Computed values

interstitial C at the coincidence interface of Al3Sc(111) with Si-terminated 3C-SiC(111), A = 1.16 nm² per solute, coincidence lattice of 4:13 surface meshes, azimuthal rotation 13.9°, SiC strained by 4.1% and 4.1% by RPBE (remark: not checked against measurements; an idealized interface, with no sites tried inside the SiC) => ΔE$_{seg}$ for the preferred segregation site, vs an interstitial site in bulk Al$_{3}$Sc (<0 = bound) -0.61 eV
interstitial carbon at the coincidence boundary between Al$_{3}$Sc(111) and the N-terminated (0001) surface of WC-type TaN, A = 0.87 nm² per solute, coincidence lattice of 1:4 surface meshes, azimuthal rotation 0°, TaN strained by -1.6% and -1.6% by RPBE (remark: not checked against measurements; an idealized interface, with no sites tried inside the TaN) => ΔE$_{seg}$ for the preferred segregation site, vs an interstitial site in bulk Al$_{3}$Sc (<0 = bound) 0.23 eV
interstitial nitrogen at the Σ = 5 (310)[001] symmetrical tilt grain boundary in Al$_{3}$Sc (L12 structure), 1.06 nm² per solute atom by r2SCAN meta-GGA (remark: not checked against measurements) => ΔE$_{seg}$ for the preferred segregation site, vs an interstitial site in bulk Al$_{3}$Sc (<0 = bound) -1.18 eV
interstitial C at the metastable form of the coincidence interface of Al3Sc(111) with N-terminated wurtzite AlN(000-1), A = 1.16 nm² per solute, coincidence lattice of 4:13 surface meshes, azimuthal rotation 13.9°, AlN strained by 3.2% and 3.2% by DFT (PBEsol) (remark: not checked against measurements; an idealized interface, with no sites tried inside the AlN; the clean interface may be only metastable) => ΔE$_{seg}$ for the preferred segregation site, vs an interstitial site in bulk Al$_{3}$Sc (<0 = bound) -1.51 eV